Computed values

compound	space group	system	method	result
W₂C	P-31m	Be diffusing by the vacancy mechanism, replacing tungsten, with a tungsten-site vacancy as its partner	DFT (r2SCAN)	Bader atomic charge of beryllium in the transition-state configuration 1.62 e; local magnetic moment on Be in the transition state 0 μ_B; transition-state relaxation volume -8.1 Å3; closest Be-C contact in the saddle-point configuration 1.91 Å; closest Be-W contact in the saddle-point configuration 2.44 Å
Mo3Si	Pm-3n	Be migration by the vacancy mechanism, on Mo's site, paired with a vacancy of Mo	DFT (r2SCAN)	net atomic charge of Be from Bader analysis, lowest-energy state 1.45 e; magnetic moment of the beryllium atom in the minimum-energy configuration 0 μ_B; relaxation volume in the lowest-energy state -9.5 Å3; shortest Be–Mo interatomic distance in the most stable configuration 2.40 Å; shortest Be–Si interatomic distance in the most stable configuration 2.47 Å